Crystal; Symmetry; Method; Remark; Result
tetragonal Sr₂Pt₇AlP₃; I-4m2; r²SCAN; -; "G 50 GPa; Young's modulus (Y) 137 GPa"
MgInAlO4; Cmcm; r²SCAN; -; "G 68 GPa; Young's modulus (Y) 180 GPa"
orthorhombic CuNi₃O₄; Cmmm; r²SCAN+U+rVV10; the magnetic order is undecided; "maximum on-site magnetic moment 1.66 μ_B; magnetisation μ_0M 0.00 T"
Ba4SrSn5O15; P4/mmm; r²SCAN; -; "volumetric mass density 7.00 g/cc; signed distance to the hull of all other phases (positive above) 7 meV atom⁻¹; cohesive energy 5.21 eV per atom"